Computed values

## Ag$_{2}$GaZn (Imm2)
r²SCAN results
plasma frequency: 8.08 eV
rms Fermi velocity: 12.9 ×10⁵ m/s
resistivity times mean free path: 10.1 ×10⁻¹⁶ Ω m²
lowest plasma frequency: 8.00 eV
highest plasma frequency: 8.18 eV
resistivity times mean free path along best axis: 9.82 ×10⁻¹⁶ Ω m²

## Cu$_{2}$PdSe$_{4}$ (Imma)
r²SCAN results
plasma frequency: 2.97 eV
rms Fermi velocity: 3.38 ×10⁵ m/s
resistivity times mean free path: 19.9 ×10⁻¹⁶ Ω m²
lowest plasma frequency: 2.54 eV
highest plasma frequency: 3.32 eV
resistivity times mean free path along best axis: 16.6 ×10⁻¹⁶ Ω m²